Sc2Ga2AlN5 (space group R3m)
functional: GGA-PBEsol
formation energy from the elements: -1.13 eV/atom

WMoSi4 (space group P4/mmm)
functional: r²SCAN+rVV10
formation energy from the elements: -0.41 eV/atom

ordered TlCl0.5Br0.5 (space group P4mm)
functional: GGA-PBE
formation energy from the elements: -0.96 eV/atom

LuTlSeTe (space group R3m)
functional: r²SCAN
remark: doubtful: it includes the strain energy of another functional's geometry
formation energy from the elements: -1.35 eV/atom

Fe9Ga2Si (space group I4/mmm)
functional: vdW-DF-cx
remark: doubtful: it includes the strain energy of another functional's geometry
formation energy from the elements: -0.19 eV/atom

double perovskite Bi2CrFeO6
functional: vdW-DF-cx
remark: not the ground state; doubtful: it includes the strain energy of another functional's geometry
formation energy from the elements: -1.54 eV/atom

rock-salt CaO (space group Fm-3m)
functional: DFT-LDA
remark: doubtful: it includes the strain energy of another functional's geometry
formation energy from the elements: -3.35 eV/atom
observed: formation enthalpy -634.92 kJ/mol (lime, 298.15 K)

Ag2ClF (space group P4/mmm)
functional: GGA-PBE
formation energy from the elements: -0.68 eV/atom